Computed values

diamond (111) with mixed Cl/F/H termination (1/3 ML each) by our DFT code (LDA) -> grafting energy 0.763 eV per site, ionisation potential 6.25 eV, electron affinity 2.12 eV
⅔ F + ⅓ CN on Si(111) at +2% strain by VASP (PBE) -> grafting energy -0.556 eV per site, ionisation potential 7.60 eV
(111)-oriented silicon with 66.7% H and 33.3% I surface coverage at −1.9% strain by VASP (PBE) -> grafting energy -0.248 eV per site, ionisation potential 4.80 eV, electron affinity 4.43 eV
CN adsorbed on the C-terminated 3C-SiC(111) surface at a strain of +1% by VASP (PBE) -> grafting energy 0.951 eV per site, ionisation potential 11.1 eV, electron affinity 9.77 eV